First-principles data

| Crystal | Symmetry | Method | Result |
|---|---|---|---|
| Ti₅As₂S | Pbam, No. 55 | DFT-r2SCAN | magnitude of the S quadrupole coupling constant 3.62 MHz; max. NQR freq. (S) 1.85 MHz |
| PtPdMn₂ | I4/mmm, No. 139 | DFT-r2SCAN | magnitude of the Pd quadrupole coupling constant 88.6 MHz; max. NQR freq. (Pd) 26.6 MHz |
| Pt₄PdTa | C2/m, No. 12 | DFT-r2SCAN | magnitude of the Pd quadrupole coupling constant 127 MHz; max. NQR freq. (Pd) 38.2 MHz |
| GaNiPr | Pnma, No. 62 | DFT-r2SCAN | magnitude of the Ga quadrupole coupling constant 17.0 MHz; max. NQR freq. (Ga) 8.90 MHz |
| C₈H₁₂N₂O₂ | P2₁/c, No. 14 | r2SCAN+rVV10 | magnitude of the N quadrupole coupling constant 1.79 MHz; max. NQR freq. (N) 1.60 MHz |
| GaPd₄Ca₂As₃ | P4̄m2, No. 115 | DFT-r2SCAN | magnitude of the Ga quadrupole coupling constant 25.9 MHz; max. NQR freq. (Ga) 12.9 MHz |
| Ru₂V₃Nb | Cmmm, No. 65 | DFT-r2SCAN | magnitude of the Ru quadrupole coupling constant 47.1 MHz; max. NQR freq. (Ru) 14.0 MHz |
| Pd₃NiZrHf₂As₄ | Pm, No. 6 | DFT-r2SCAN | magnitude of the Ni quadrupole coupling constant 4.06 MHz; max. NQR freq. (Ni) 2.08 MHz |
| Al₂GaMg₅ | Cmcm, No. 63 | DFT-r2SCAN | magnitude of the Al quadrupole coupling constant 3.69 MHz; max. NQR freq. (Al) 1.09 MHz |
| Bi₂InCs₃ | Ibam, No. 72 | r2SCAN+rVV10 | magnitude of the Bi quadrupole coupling constant 629 MHz; max. NQR freq. (Bi) 105 MHz |
| Ga₂Zn₃Mg₂ | C2/m, No. 12 | DFT-r2SCAN | magnitude of the Ga quadrupole coupling constant 14.1 MHz; max. NQR freq. (Ga) 7.57 MHz |
| Hg₂K₂Rb₂O | C2/m, No. 12 | DFT-r2SCAN | magnitude of the K quadrupole coupling constant 7.91 MHz; max. NQR freq. (K) 4.01 MHz; main component Vzz of the EFG tensor at O 0.51 ×10²¹ V/m²; asymmetry parameter of the electric field gradient at O 0.85; magnitude of the O quadrupole coupling constant 0.317 MHz; max. NQR freq. (O) 0.086 MHz |
| VMnIr2 | Pmm2 | DFT-r2SCAN | magnitude of the Mn quadrupole coupling constant 17.3 MHz; max. NQR freq. (Mn) 4.79 MHz |
| SrAsF₁₀B | Pnma, No. 62 | DFT-r2SCAN | magnitude of the B quadrupole coupling constant 0.050 MHz; max. NQR freq. (B) 0.026 MHz; main component Vzz of the EFG tensor at As -3.45 ×10²¹ V/m²; asymmetry parameter of the electric field gradient at As 0.02; magnitude of the As quadrupole coupling constant 25.9 MHz; max. NQR freq. (As) 13.0 MHz |
| Bi₂GaIn₄ | Cmmm, No. 65 | r2SCAN+rVV10 | magnitude of the Bi quadrupole coupling constant 162 MHz; max. NQR freq. (Bi) 25.6 MHz |
| CuNiLaSi₂ | I4̄m2, No. 119 | DFT-r2SCAN | magnitude of the Ni quadrupole coupling constant 1.04 MHz; max. NQR freq. (Ni) 0.522 MHz; main component Vzz of the EFG tensor at Cu -0.20 ×10²¹ V/m²; asymmetry parameter of the electric field gradient at Cu 0.00; magnitude of the Cu quadrupole coupling constant 1.06 MHz; max. NQR freq. (Cu) 0.529 MHz |
| hexagonal Bi₂Ge₂Te₅ | P3̄m1, No. 164 | r2SCAN+rVV10 | magnitude of the Ge quadrupole coupling constant 1.09 MHz; max. NQR freq. (Ge) 0.182 MHz |
| SnTaHfC | P3̄m1, No. 164 | DFT-r2SCAN | magnitude of the Ta quadrupole coupling constant 185 MHz; max. NQR freq. (Ta) 39.7 MHz; main component Vzz of the EFG tensor at Sn -25.0 ×10²¹ V/m²; asymmetry parameter of the electric field gradient at Sn 0.00 |
| C8H8BrNOTe | C2/c | r2SCAN+rVV10 | magnitude of the N quadrupole coupling constant 5.93 MHz; max. NQR freq. (N) 4.59 MHz; main component Vzz of the EFG tensor at Te 78.1 ×10²¹ V/m²; asymmetry parameter of the electric field gradient at Te 0.86; main component Vzz of the EFG tensor at Br 35.7 ×10²¹ V/m²; asymmetry parameter of the electric field gradient at Br 0.05 |
| GaCuKF₆ | Pnma, No. 62 | r2SCAN+U | magnitude of the Cu quadrupole coupling constant 139 MHz; max. NQR freq. (Cu) 70.9 MHz; main component Vzz of the EFG tensor at Ga 4.94 ×10²¹ V/m²; asymmetry parameter of the electric field gradient at Ga 0.20; magnitude of the Ga quadrupole coupling constant 20.4 MHz; max. NQR freq. (Ga) 10.3 MHz |
| Al₄Zn₃Ba | P4/mmm, No. 123 | DFT-r2SCAN | magnitude of the Al quadrupole coupling constant 3.62 MHz; max. NQR freq. (Al) 1.09 MHz |
| GaYbCsTe₃ | Cmcm, No. 63 | r2SCAN+rVV10 | magnitude of the Ga quadrupole coupling constant 19.8 MHz; max. NQR freq. (Ga) 11.4 MHz |
| InPd₄Ba₂As₃ | P4̄m2, No. 115 | DFT-r2SCAN | magnitude of the In quadrupole coupling constant 106 MHz; max. NQR freq. (In) 17.7 MHz |
| Bi₂OS₂ | Ibam, No. 72 | r2SCAN+rVV10 | magnitude of the O quadrupole coupling constant 0.993 MHz; max. NQR freq. (O) 0.264 MHz; main component Vzz of the EFG tensor at S 7.02 ×10²¹ V/m²; asymmetry parameter of the electric field gradient at S 0.66; magnitude of the S quadrupole coupling constant 11.8 MHz; max. NQR freq. (S) 6.30 MHz |
| ZnPtPdSr₂ | Imm2, No. 44 | DFT-r2SCAN | magnitude of the Pd quadrupole coupling constant 214 MHz; max. NQR freq. (Pd) 58.7 MHz; main component Vzz of the EFG tensor at Zn 8.26 ×10²¹ V/m²; asymmetry parameter of the electric field gradient at Zn 0.74; magnitude of the Zn quadrupole coupling constant 24.4 MHz; max. NQR freq. (Zn) 6.73 MHz |
| UCo3B2 | P6/mmm | DFT-r2SCAN | magnitude of the B quadrupole coupling constant 0.409 MHz; max. NQR freq. (B) 0.204 MHz |
| GaScSr | P4/nmm, No. 129 | DFT-r2SCAN | magnitude of the Sc quadrupole coupling constant 12.1 MHz; max. NQR freq. (Sc) 2.60 MHz; main component Vzz of the EFG tensor at Ga -4.57 ×10²¹ V/m²; asymmetry parameter of the electric field gradient at Ga 0.00; magnitude of the Ga quadrupole coupling constant 18.9 MHz; max. NQR freq. (Ga) 9.46 MHz |
| matlockite-type barium fluoride bromide | - | r2SCAN+rVV10 | magnitude of the Br quadrupole coupling constant 12.8 MHz; max. NQR freq. (Br) 6.41 MHz; main component Vzz of the EFG tensor at F -0.36 ×10²¹ V/m²; asymmetry parameter of the electric field gradient at F 0.00 |
| Ba2Cu2SbAs | P-6m2 | r2SCAN+rVV10 | magnitude of the Sb quadrupole coupling constant 72.7 MHz; max. NQR freq. (Sb) 21.8 MHz; main component Vzz of the EFG tensor at As -10.4 ×10²¹ V/m²; asymmetry parameter of the electric field gradient at As 0.00; magnitude of the As quadrupole coupling constant 78.0 MHz; max. NQR freq. (As) 39.0 MHz |
| InHf₆N | R3̄, No. 148 | DFT-r2SCAN | magnitude of the In quadrupole coupling constant 73.1 MHz; max. NQR freq. (In) 12.2 MHz; main component Vzz of the EFG tensor at N 0.75 ×10²¹ V/m²; asymmetry parameter of the electric field gradient at N 0.00; magnitude of the N quadrupole coupling constant 0.369 MHz; max. NQR freq. (N) 0.277 MHz |
| Ag2HgSeBr2 | Cmc21 | r2SCAN+rVV10 | magnitude of the Br quadrupole coupling constant 42.2 MHz; max. NQR freq. (Br) 23.5 MHz |
| Cs2MgZn2S4 | C2/m | r2SCAN+rVV10 | magnitude of the Mg quadrupole coupling constant 12.0 MHz; max. NQR freq. (Mg) 3.59 MHz; main component Vzz of the EFG tensor at Zn -3.75 ×10²¹ V/m²; asymmetry parameter of the electric field gradient at Zn 0.89; magnitude of the Zn quadrupole coupling constant 11.1 MHz; max. NQR freq. (Zn) 2.98 MHz |